Simulation summary

Sc2CoPdC [P4/mmm] was studied in r²SCAN, where its shortest Co–C distance equals 1.78 Å, its shortest Sc–C distance equals 2.29 Å and its shortest Sc–Pd distance equals 2.90 Å.
Within r²SCAN, Mg2Pd6BAs [P-1] is found to have a shortest Pd–B distance of 2.05 Å, a shortest Pd–As distance of 2.41 Å and a shortest Mg–Pd distance of 2.69 Å.
MgCoRuGe [F-43m] was studied in r²SCAN, where its shortest Co–Ge distance equals 2.57 Å, its shortest Mg–Co distance equals 2.57 Å and its shortest Mg–Ru distance equals 2.57 Å.
Within r²SCAN+rVV10, Ac2Ni2Br [R-3m] is found to have a shortest Ni–Ni distance of 2.40 Å, a shortest Ac–Ni distance of 3.07 Å and a shortest Ac–Br distance of 3.46 Å.
Within r²SCAN, Cu3Zn7 [C2/m] is found to have a shortest Cu–Zn distance of 2.60 Å and a shortest Zn–Zn distance of 2.62 Å.
Within r²SCAN, Mg8Zr [I4/mmm] is found to have a shortest Mg–Mg distance of 3.04 Å and a shortest Mg–Zr distance of 3.07 Å.
Within r²SCAN, Bi4Cu4Se9 [Pnma] is found to have a shortest Cu–Se distance of 2.37 Å and a shortest Bi–Se distance of 2.70 Å.
Within r²SCAN+rVV10, Rb2K2CdAs2 [R-3m] is found to have a shortest Cd–As distance of 2.47 Å, a shortest Rb–As distance of 3.46 Å and a shortest K–As distance of 3.48 Å.
K2AuBr7 [I4/mmm] was studied in r²SCAN+rVV10, where its shortest Au–Br distance equals 2.46 Å, its shortest Br–Br distance equals 2.55 Å and its shortest K–Br distance equals 3.95 Å.
Within r²SCAN+rVV10, K2CeMgSe4 [P2/m] is found to have a shortest Mg–Se distance of 2.81 Å, a shortest Ce–Se distance of 2.82 Å and a shortest K–Se distance of 3.24 Å.
Within r²SCAN+rVV10, NaHgIF2 [P21/m] is found to have a shortest Hg–F distance of 2.18 Å, a shortest Na–F distance of 2.23 Å and a shortest Hg–I distance of 2.64 Å.
CaLaMg2 [P4/mmm] was studied in r²SCAN, where its shortest Ca–Mg distance equals 3.45 Å and its shortest La–Mg distance equals 3.46 Å.
Within r²SCAN+rVV10, Sn5Ge3Br16 [Cm] is found to have a shortest Ge–Br distance of 2.54 Å and a shortest Sn–Br distance of 2.77 Å.
NpF5 [I4/m] was studied in r²SCAN+rVV10, where its shortest Np–F distance equals 2.01 Å.
Sr3Te2O9 [P63/mmc] was studied in r²SCAN, where its shortest Te–O distance equals 1.86 Å and its shortest Sr–O distance equals 2.57 Å.
Sr2Au8Bi [C2/m] was studied in r²SCAN, where its shortest Au–Au distance equals 2.83 Å, its shortest Au–Bi distance equals 2.95 Å and its shortest Sr–Au distance equals 3.18 Å.
Ni3Cu [I4/mmm] was studied in r²SCAN, where its shortest Ni–Cu distance equals 2.47 Å and its shortest Ni–Ni distance equals 2.47 Å.
Y2C [Cmcm] was studied in r²SCAN, where its shortest Y–C distance equals 2.40 Å.
MnTa2Se6 [C2/m] was studied in r²SCAN+rVV10, where its shortest Mn–Se distance equals 2.50 Å and its shortest Ta–Se distance equals 2.58 Å.
K3TaS4 [Pnma] was studied in r²SCAN+rVV10, where its shortest Ta–S distance equals 2.27 Å and its shortest K–S distance equals 3.10 Å.
Ba2GeSe [Cmcm] was studied in r²SCAN+rVV10, where its shortest Ge–Ge distance equals 2.71 Å and its shortest Ba–Se distance equals 3.25 Å.
Pd5Pt6Al [Immm] was studied in r²SCAN, where its shortest Pd–Pt distance equals 2.71 Å, its shortest Pt–Al distance equals 2.71 Å and its shortest Pd–Pd distance equals 2.74 Å.
MnPdTe6 [R-3] was studied in r²SCAN+rVV10, where its shortest Mn–Te distance equals 2.64 Å and its shortest Pd–Te distance equals 2.71 Å.
V4MnRu5 [P4/mmm] was studied in r²SCAN, where its shortest V–Ru distance equals 2.51 Å and its shortest Mn–Ru distance equals 2.67 Å.
Within r²SCAN+rVV10, K6Sn3As5 [Pmmn] is found to have a shortest Sn–As distance of 2.60 Å and a shortest K–As distance of 3.27 Å.
LiTlMnBr6 [P312] was studied in r²SCAN+U+rVV10, where its shortest Mn–Br distance equals 2.67 Å, its shortest Li–Br distance equals 2.68 Å and its shortest Tl–Br distance equals 2.79 Å.
Within r²SCAN+rVV10, Cs3AgMg2Br8 [P-3m1] is found to have a shortest Mg–Br distance of 2.43 Å, a shortest Ag–Br distance of 2.84 Å and a shortest Cs–Br distance of 3.44 Å.
Within r²SCAN, DyY3V4O16 [C222] is found to have a shortest V–O distance of 1.71 Å, a shortest Dy–O distance of 2.30 Å and a shortest Y–O distance of 2.30 Å.
Within r²SCAN+rVV10, SrLa2P [R-3m] is found to have a shortest La–P distance of 2.92 Å and a shortest Sr–Sr distance of 4.17 Å.
Within r²SCAN, KCO2N6 [P-1] is found to have a shortest O–N distance of 1.24 Å, a shortest N–N distance of 1.29 Å, a shortest C–N distance of 1.32 Å and a shortest K–O distance of 2.77 Å.
C8H6O4 [P21/c] was studied in r²SCAN+rVV10, where its shortest C–H distance equals 1.08 Å and its shortest C–O distance equals 1.37 Å.
Within r²SCAN+rVV10, C7H13Cl2Mo2NO6 [P-1] is found to have a shortest Mo–Cl distance of 2.42 Å.